crystal  space group  case  method  remark  result
the reaction cyclo[CH(SiH)CHCHCHCH]* → cyclo[CH(Si)CHCHCHCH]* + H* on Si-terminated tetragonal MoSi2(112)  -  -  RPBE//rev-vdW-DF2  not checked against measurements; the surface itself rearranges  reaction energy with each species adsorbed separately -0.38 eV
amorphous Ga2O3  -  Ga atom (bonded to 4 O; 3.91 Å from the defect) at an O vacancy (charge 0; the missing O was bonded to 3 Ga; nearest metals Ga at 1.7 Å, Ga at 1.9 Å, Ga at 3.1 Å, Ga at 3.2 Å and Ga at 3.7 Å)  LAK on r²SCAN geometries  such values missed their lab check; a learned potential made the glass; includes a lasting rearrangement of the glass  ⁷¹Ga quadrupole coupling constant (C_Q) 27.5 MHz
bare MgO(100)  -  reaction Mg(acac)2* + 2 H* (on O) → Mg vacancy holding 2 H + Mg(acac)2(g) at a top Mg atom (originally bonded to 5 O), 1.41 nm² cell  RPBE//r²SCAN+rVV10  not checked against measurements; a state may be metastable; crowded by its periodic images  desorption energy of the volatile etch product 0.22 eV
(Y_Zr, V_O) defect pair at the 180° domain wall parallel to (010) in the polar orthorhombic Pca2₁ phase of ZrO2  -  opposite sign of tetragonal distortion in the two domains, no polar-layer offset, local Pbca structure, defect of charge +1 at fractional coordinates (0, 0, 0) and (0.25, -0.25, 0.25) of the paraelectric parent, 3-coordinated oxygen site, wall area 54 Å² per defect  r²SCAN+rVV10  not checked against measurements; the defect's form is only metastable; uncorrected for its images' field, which can attract the wall  domain-wall binding energy of the defect (positive = bound) 0.019 eV; abs(ΔE) between the two domains 0.000 eV
elementary step CHNH* → CH* + NH* on CoAl(110) with mixed Al/Co termination  -  -  harmonic transition-state theory on optB88-vdW//rev-vdW-DF2  the same calculation in rev-vdW-DF2 missed its lab check on barriers  base-10 logarithm of the forward reaction rate constant in s⁻¹ at 200 °C 4.1; base-10 logarithm of the forward reaction rate constant in s⁻¹ at 300 °C 5.7; base-10 logarithm of the forward reaction rate constant in s⁻¹ at 400 °C 6.8; common logarithm of the rate constant of the back reaction in s⁻¹ per site, at 300 °C and unit coverages 2.6
IGZO  P2/m, #10  W–vacancy defect pair (W_In–V_In), Ga and Zn ordered in rows, charge +1, spin 1/2, on the In site with 6 O at a mean 2.19 Å and the In site with 6 O at a mean 2.19 Å, about C1 symmetry, nucleus: Zn with 5 O at 1.97 to 2.20 Å, 2.02 Å from the atom with the most spin  r²SCAN on HSE06 geometries  the isotropic part lacks core polarization  ⁶⁷Zn isotropic hyperfine interaction A_iso -26.8 MHz; ⁶⁷Zn dipolar hyperfine coupling T (A∥ = a_iso + 2T) 4.03 MHz
B3 aluminum phosphide  -  O on the P site (O_P), 1×10²⁰ cm⁻³ defects in the -1 charge state, O displaced from the lattice site on relaxation, without phonon–carrier scattering  r²SCAN + T-matrix and Boltzmann transport  this method missed its lab check on dopants that give free carriers  avg. phonon-defect scattering rate (ΔM only, f = 1 THz) 0.010 ns⁻¹; avg. phonon-defect scattering rate (ΔM only, f = 1.5 THz) 0.053 ns⁻¹; avg. phonon-defect scattering rate (ΔM only, f = 2 THz) 0.18 ns⁻¹; avg. phonon-defect scattering rate (ΔM only, f = 3 THz) 1.2 ns⁻¹; avg. phonon-defect scattering rate (ΔM only, f = 4 THz) 5.7 ns⁻¹; avg. phonon-defect scattering rate (ΔM only, f = 6 THz) 15 ns⁻¹
cleavage of the SiOF2–F bond in gas-phase SiF3O  -  -  r²SCAN-D4//ωB97X-D3(BJ)  not checked against measurements  bond dissociation energy (BDE) at 0 K 4.30 eV
diamond cubic Si  Fd-3m  interstitial Cr, net spin 5 μB at charge +1 and 4 μB at charge 0  r²SCAN  -  generalised configuration coordinate offset ΔQ between the +1 and 0 charge states 0.59 amu^½ Å; maximum atomic displacement between charge states +1 and 0 0.04 Å
Sn_Zn with added H near the a-Al2O3/a-InGaZn4O7 interface  -  a-InGaZn4O7 side of interface 1, d = 0.3 Å  r²SCAN  one site in one model; one charge is only metastable; the glass itself may hold the carrier; its depth differs with its charge; the same calculation in HSE06 missed its lab check  (+3/+2) charge transition level above the VBM of amorphous InGaZn4O7 1.61 eV
TaN(10-11) surface reaction Ta(NH2)Br2* → Ta(NH2)Br* + Br* (ε phase, N-terminated slab)  -  -  RPBE//rev-vdW-DF2  -  E_TS − E_IS, with the adsorbed reactant as initial state 0.01 eV
α-cristobalite SiO2(101) surface with 4.9 single silanol groups per nm²  -  C atom (in C2H8GaHfO3; bonded to 3 H and Ga; one of 2 alike) of the adsorbed product of the step Hf-O-H* + GaMe3 → Hf-O-GaMe2* + CH4 (earlier: HfCl4 binds at O-H and loses Cl as HCl, then H2O replaces the grafted group's Cl with OH, releasing HCl (three times)), areal coverage of 0.61 per square nanometer  r²SCAN on r²SCAN+rVV10 geometries  the product may have lower forms  ground-state q_Bader(C) -0.41 e; Bader charge of C with the core hole (hole charge included) -1.19 e; Bader electron gain ΔN of the adsorbate in response to core ionization (overestimates the transferred charge) 0.07; CLS_max − CLS_min for C 1s over like atoms (initial state) 0.17 eV